DFT results

r2SCAN+rVV10 run on H2MnPCO6 (C2/m) finished: calculated largest energy gap near the Fermi level = 2.542 eV, calculated HOMO-LUMO gap = 2.542 eV